DFT results

Calculations on AlGaO3 in R3c with SevenNet-l3i5 (machine-learned potential) yield a formation energy from the elements of -2.41 eV/atom.